Computed values

Q: What does RPBE ΔSCF on r2SCAN+rVV10 geometries give for a Ge atom (in GeH; bonded to H, and to 3 Rh of the surface) of reacted GeH4 (split into GeH (on Rh) and 3 × H (on Rh)) on Rh(111) (clean surface) (adsorption density 1.01 nm⁻²) (remark: its lab check passed, but had no case like this; a 3p hole stands in for the 3d one; other products may be lower)?
A: The core-level Ge 3d5/2 binding energy (from the Fermi level, calibrated to one measured line) is 29.02 eV.